Simulation summary

Formula  Space group  System  Functional  Result
Zr5Ge3  #193  zirconium-site manganese (8-fold site), 1 in 20  r2SCAN  lattice parameter a 8.051 Å; lattice parameter c 5.599 Å; avg. dopant–NN distance (8 neighbors) 2.818 Å; ΔV_atom/V_atom -1.078 %
A15 Mo3Si  #223  silicon-site niobium, 1 in 8  r2SCAN  lattice parameter a 4.914 Å; avg. dopant–NN distance (12 neighbors) 2.801 Å; ΔV_atom/V_atom 1.776 %
LaIrSbO6  P312  N substituting for O, 1 in 18  r2SCAN  lattice parameter a 5.291 Å; lattice parameter c 5.183 Å; avg. dopant–NN distance (2 neighbors) 1.964 Å; ΔV_atom/V_atom 0.517 %
K2Mg3SiP4  #5  magnesium-site silver (site 1 of 3), 1 in 9  r2SCAN  lattice parameter a 5.825 Å; lattice parameter b 13.88 Å; lattice parameter c 5.978 Å; avg. dopant–NN distance (4 neighbors) 2.559 Å; ΔV_atom/V_atom -0.404 %
SrCaMgPAs  #36  -  HSE06  lattice parameter a 4.310 Å; lattice parameter b 16.63 Å; lattice parameter c 7.259 Å
Nb2Pt  -  (101) slab, about 12 Å thick  PBEsol  lattice parameter a 5.179 Å; lattice parameter b 5.179 Å; average distance from each atom to its closest neighbor 2.623 Å; z_max − z_min of the atomic positions 10.29 Å
Mg2VO4  Fd-3m  Cl substituting for O, 12.5% Cl  r2SCAN  lattice parameter a 8.576 Å; avg. dopant–NN distance 2.277 Å; ΔV_atom/V_atom 9.176 %
W2S3Se  P21/m  N substituting for S (site 2 of 3), 8.33% N  r²SCAN+D3(BJ)  lattice parameter a 5.518 Å; lattice parameter b 3.190 Å; lattice parameter c 12.59 Å; avg. dopant–NN distance (3 neighbors) 2.005 Å; ΔV_atom/V_atom -1.056 %
alpha-GeTe  -  germanium-site iron, 12.5% Fe  r2SCAN  lattice parameter a 4.162 Å; lattice parameter c 10.79 Å; avg. dopant–NN distance (6 neighbors) 2.920 Å; ΔV_atom/V_atom -3.775 %
TaWSe4  #51  -  r²SCAN+rVV10  lattice parameter a 12.98 Å; lattice parameter b 3.380 Å; lattice parameter c 5.854 Å
Ta2NbGa2  #127  -  r2SCAN  lattice parameter a 6.873 Å; lattice parameter c 3.501 Å
CaCuO2  P4/mmm  Se substituting for O, 1 in 16  r2SCAN  lattice parameter a 3.907 Å; lattice parameter c 3.243 Å; avg. dopant–NN distance (2 neighbors) 2.179 Å; ΔV_atom/V_atom 6.460 %